Calculated properties

compound, case, theory, remark, initial-state contribution to the O 1s binding energy shift from the average over O atoms in the defect-free film [eV], "O 1s binding energy shift without final-state effects, relative to the same atom in the absence of the defect [eV]"
amorphous InGaZnO4 (cooled at 3 K/ps), "O atom (bonded to 3 In and 1 Zn; 3.52 Å from the defect) at interstitial H (charge -1; as a hydroxyl; nearest metals In at 2.3 Å, Ga at 2.5 Å, In at 2.5 Å, Ga at 2.8 Å and Zn at 3.0 Å)", r²SCAN, "not checked against measurements; a learned potential made the glass; metals trap two of the electrons, and in HSE06 such forms are almost never as stable as charge +1; without the cell's charged background, about 0.2 eV higher per unit of positive charge; with the core hole its sign may differ", -0.02, 0.28